Task: estimate the r2SCAN result for W at the Σ9 (114)[1-10] symmetric tilt grain boundary in fcc Rh (substituting for Rh, 0.82 solute atoms per nm²).
Answer: d_min(W-Rh) 2.55 Å, net Bader charge of the W solute atom 1.18 e and increase in normal expansion over the pure, solute-free grain boundary 0.01 Å